hydrogenated amorphous silicon carbide (a-SiC:H, 42 at.% H, Si40C44H60 cell), reaction Si-C + HCl → Si-Cl + H-C of one molecule with one Si-C bond, a single representative Si–C bond, 1.88 Å, whose attacked Si has 4 C nearest neighbours and whose leaving C has 2 H and 2 Si at angles of 107°, 108° and 111° to it, with the molecule next to the bond prior to reaction; r²SCAN+rVV10 (remark: the glass is a bond-switching model); distance of the departing carbon atom from the attacked silicon atom: 1.88 Å; r(Si_attacked–Cl_molecule): 4.54 Å; distance between the attacking molecule's chlorine and the transferring hydrogen: 1.32 Å; d(C_leaving–H_transferred): 3.34 Å